Calculated properties

Compound; System; Functional; Remark; Segregation energy from the film's middle (negative if favorable) [eV per Zr]
a free-standing (-111) film of 6 cation layers cut from monoclinic (P21/c) HfO2; bare, doped with 1 Zr for Hf per 44 Å² cell, dopants in the second cation layer; LDA on r2SCAN+rVV10 geometries; the same calculation in r2SCAN+rVV10 missed its lab check; 0.001